Calculated properties

Calculations on lanthanum vanadium boride (LaV2B2) (space group I4/mmm, no. 139) with OFR2 yield a calculated energy gap of 0.0 eV. With rigid-ion Morse (force field), we obtain for Ruddlesden-Popper distrontium stannate (space group I4/mmm, no. 139) (uniaxial strain ∥ [110]: -2%) a V/N of 15 Å3/atom.